Relaxed structures from a DFT study of the gas-phase protolysis W(NH2)2F4 + NH3 → W(NH2)3F3 + HF

They can include metastable forms and fragments. Learned potentials proposed many of the starting structures.

A free molecule (4 F, 4 H, 2 N and 1 W atoms, singlet), relaxed in ωB97X-D3(BJ):
11
pbc="F F F"
W 0.618 0.144 0.038
F 2.025 1.325 0.449
F 0.49 1.056 -1.577
F 2.006 -1.037 -0.446
F 0.582 -0.248 1.854
N -0.403 -1.403 -0.522
H -1.409 -1.477 -0.525
H 0.051 -2.244 -0.852
N -0.994 1.124 0.454
H -1.503 1.679 -0.222
H -1.463 1.08 1.349

A free molecule (3 F, 6 H, 3 N and 1 W atoms, singlet), relaxed in ωB97X-D3(BJ):
13
pbc="F F F"
W 0.237 -0.532 0.297
F 1.535 -1.731 -0.39
F 1.161 -0.588 1.952
F -0.751 -2.042 0.877
N -0.199 -0.419 -1.59
H -0.98 0.079 -1.991
H 0.41 -0.818 -2.292
N 1.138 1.185 0.214
H 1.609 1.568 1.023
H 1.141 1.817 -0.573
N -1.433 0.342 0.757
H -2.266 -0.196 0.96
H -1.604 1.336 0.757

The reactants' complex (4 F, 7 H, 3 N and 1 W atoms, singlet), relaxed in ωB97X-D3(BJ):
15
pbc="F F F"
W -0.097 -0.018 0.026
F 0.243 1.762 0.74
F -0.283 0.798 -1.654
F 0.826 -1.426 -0.955
F 0.818 -0.62 1.551
N -1.332 -1.512 -0.133
H -0.991 -2.336 -0.605
H -2.255 -1.621 0.254
N -1.764 0.618 0.8
H -1.757 1.545 1.2
H -2.674 0.187 0.799
N 2.079 0.598 -0.45
H 2.269 1.531 -0.098
H 2.706 -0.073 -0.019
H 2.211 0.567 -1.456
